DFT results

MoRh₂Zn₂ in Cmmm, #65; DFT (r2SCAN); colour CIELAB (L*): 86; colour CIELAB (a*): -3; colour CIELAB (b*): 4; colour CIELAB (C*): 5
CuHf₄Zn in P4/mmm, #123; DFT (r2SCAN); colour CIELAB (L*): 77; colour CIELAB (a*): -1; colour CIELAB (b*): -1; colour CIELAB (C*): 1
GeTaW in P6̄2m, #189; DFT (r2SCAN); colour CIELAB (L*): 80; colour CIELAB (a*): -3; colour CIELAB (b*): 2; colour CIELAB (C*): 4
Hf6C4P in Cmcm; DFT (r2SCAN); colour CIELAB (L*): 71; colour CIELAB (a*): 2; colour CIELAB (b*): -2; colour CIELAB (C*): 2
InIr₂Sr₂ in Immm, #71; DFT (r2SCAN); colour CIELAB (L*): 75; colour CIELAB (a*): -1; colour CIELAB (b*): 8; colour CIELAB (C*): 8
Ga₄Ir₃PdY₂ in P4̄m2, #115; DFT (r2SCAN); colour CIELAB (L*): 78; colour CIELAB (a*): -1; colour CIELAB (b*): -2; colour CIELAB (C*): 2
ordered La₃Sn₀.₅Ge₀.₅ in P4/mmm, #123; DFT (r2SCAN); colour CIELAB (L*): 82; colour CIELAB (a*): 1; colour CIELAB (b*): 6; colour CIELAB (C*): 6
Al₄Ru₅Zr in P4/mmm, #123; DFT (r2SCAN); colour CIELAB (L*): 69; colour CIELAB (a*): -2; colour CIELAB (b*): -5; colour CIELAB (C*): 5
InScZr₂ in I4/mmm, #139; DFT (r2SCAN); colour CIELAB (L*): 80; colour CIELAB (a*): 4; colour CIELAB (b*): 1; colour CIELAB (C*): 4
Ga₃Ir₂Sr in Cmcm, #63; DFT (r2SCAN); colour CIELAB (L*): 75; colour CIELAB (a*): 3; colour CIELAB (b*): 5; colour CIELAB (C*): 6
YMgCu2Ge2 in P-3m1; DFT (r2SCAN); colour CIELAB (L*): 72; colour CIELAB (a*): 3; colour CIELAB (b*): 0.00; colour CIELAB (C*): 3
Ag₈Cu in I4/mmm, #139; DFT (r2SCAN); colour CIELAB (L*): 97; colour CIELAB (a*): -2; colour CIELAB (b*): 11; colour CIELAB (C*): 11
Ge₃RhY in I4mm, #107; DFT (r2SCAN); colour CIELAB (L*): 80; colour CIELAB (a*): 4; colour CIELAB (b*): 1; colour CIELAB (C*): 4
Ag₂LaZn in Cmcm, #63; DFT (r2SCAN); colour CIELAB (L*): 84; colour CIELAB (a*): -2; colour CIELAB (b*): 7; colour CIELAB (C*): 8
La2PtSi3 in P6/mmm; DFT (r2SCAN); colour CIELAB (L*): 75; colour CIELAB (a*): 0.00; colour CIELAB (b*): 2; colour CIELAB (C*): 2
Sr2Ag3Zn4Ga in P-4m2; DFT (r2SCAN); colour CIELAB (L*): 91; colour CIELAB (a*): -3; colour CIELAB (b*): 4; colour CIELAB (C*): 5
Ir2GaAl in P4/mmm; DFT (r2SCAN); colour CIELAB (L*): 72; colour CIELAB (a*): 2; colour CIELAB (b*): 3; colour CIELAB (C*): 4
Co2PtSi4 in R-3m; DFT (r2SCAN); colour CIELAB (L*): 75; colour CIELAB (a*): 3; colour CIELAB (b*): 10; colour CIELAB (C*): 11
Hf2Rh3 in C2/m; DFT (r2SCAN); colour CIELAB (L*): 76; colour CIELAB (a*): 1; colour CIELAB (b*): 4; colour CIELAB (C*): 4
CaLaTe₂ in P6₃/mmc, #194; r2SCAN+rVV10; colour CIELAB (L*): 55; colour CIELAB (a*): -6; colour CIELAB (b*): -4; colour CIELAB (C*): 7
B₁₂LaY in P4/mmm, #123; DFT (r2SCAN); colour CIELAB (L*): 48; colour CIELAB (a*): -10; colour CIELAB (b*): -17; colour CIELAB (C*): 20
Cu₄Ga₃Sc₂ in Cmce, #64; DFT (r2SCAN); colour CIELAB (L*): 79; colour CIELAB (a*): 4; colour CIELAB (b*): 11; colour CIELAB (C*): 11
In₃La₂Pt in P6₃/mmc, #194; DFT (r2SCAN); colour CIELAB (L*): 81; colour CIELAB (a*): -1; colour CIELAB (b*): 4; colour CIELAB (C*): 4
Cu₄Li₅P₆ in Immm, #71; DFT (r2SCAN); colour CIELAB (L*): 56; colour CIELAB (a*): -1; colour CIELAB (b*): -12; colour CIELAB (C*): 12
Al₈Co₄Sr in I4/mmm, #139; DFT (r2SCAN); colour CIELAB (L*): 74; colour CIELAB (a*): 4; colour CIELAB (b*): -5; colour CIELAB (C*): 7
P₃Pt₄Sr₂ in I4̄m2, #119; DFT (r2SCAN); colour CIELAB (L*): 71; colour CIELAB (a*): 2; colour CIELAB (b*): 6; colour CIELAB (C*): 7
CoIr₂ in I4/mmm, #139; DFT (r2SCAN); colour CIELAB (L*): 89; colour CIELAB (a*): 0.00; colour CIELAB (b*): 2; colour CIELAB (C*): 2
CuP₃Pt₄Y₂ in P4̄m2, #115; DFT (r2SCAN); colour CIELAB (L*): 72; colour CIELAB (a*): 0.00; colour CIELAB (b*): 3; colour CIELAB (C*): 3
Ta3WMo4 in P4/mmm; DFT (r2SCAN); colour CIELAB (L*): 77; colour CIELAB (a*): 3; colour CIELAB (b*): 0.00; colour CIELAB (C*): 3
CuLa₂PtZn₄ in Amm2, #38; DFT (r2SCAN); colour CIELAB (L*): 81; colour CIELAB (a*): -2; colour CIELAB (b*): 3; colour CIELAB (C*): 3
CaTiIr2Al in I-4m2; DFT (r2SCAN); colour CIELAB (L*): 74; colour CIELAB (a*): 4; colour CIELAB (b*): -3; colour CIELAB (C*): 5
S₄Te₂Zr₃ in P3m1, #156; r2SCAN+rVV10; colour CIELAB (L*): 61; colour CIELAB (a*): 5; colour CIELAB (b*): -2; colour CIELAB (C*): 5